| crystal | space group | system | functional | remark | Q at fixed vacancy concentration [eV] |
|---|---|---|---|---|---|
| ScAl | Pm-3m | Ge migration by the vacancy mechanism, on Al's site, paired with a vacancy of Al | RPBE on r²SCAN geometries | the same calculation in r2SCAN missed its lab check; the whole cell distorts, so it may depend on the cell's size; an upper bound | 2.18 |
| Rh-Al compound RhAl | Pm-3m, cubic | vacancy-mediated Zn diffusion, substitutional on the Rh site, paired with V_Rh | RPBE on r²SCAN geometries | the same calculation in r2SCAN missed its lab check; an upper bound | 3.03 |
| tantalum nitride Ta2N | P-31m, trigonal | vacancy-mediated Bi diffusion, substitutional on the Ta site, paired with V_Ta | optB86b-vdW on r²SCAN geometries | the same calculation in r2SCAN missed its lab check | 2.72 |
| niobium silicide NbSi2 | P6222, hexagonal | vacancy-mediated Co diffusion, substitutional on the Nb site, paired with V_Nb | PBEsol on r²SCAN geometries | the same calculation in r2SCAN missed its lab check; an upper bound | 4.46 |
| Cu-Al compound CuAl2 | I4/mcm, tetragonal | vacancy-mediated Ca diffusion, substitutional on the Al site, paired with V_Al | RPBE on r²SCAN geometries | the same calculation in r2SCAN missed its lab check; an upper bound | 0.44 |
| Al-Sc compound Al3Sc | Pm-3m, cubic | vacancy-mediated Zr diffusion, starting from Zr_Al + V_Al, lowest-energy pair with Zr moved to the Sc site | r²SCAN | this method missed its lab check; an upper bound | 1.07 |
| titanium boride TiB2 | P6/mmm, hexagonal | vacancy-mediated vanadium diffusion, substitutional on the Ti site, paired with V_Ti | optB86b-vdW on r²SCAN geometries | the same calculation in r2SCAN missed its lab check; may not be converged with the cell's size | 5.85 |
| Ru-Ti compound RuTi | Pm-3m, cubic | vacancy-mediated Au diffusion, substitutional on the Ti site, paired with V_Ti | r²SCAN | this method missed its lab check; may not be converged with the cell's size; an upper bound | 2.81 |